First-principles data

formula & space group & system & method & remark & surface energy [J/m²] \\
\hline
Mo3InS3(0001) surface & P6_3/m & 8.8 Å thick layer & r2SCAN+SOC & doubtful: it includes the strain energy of another functional's geometry & 0.96 \\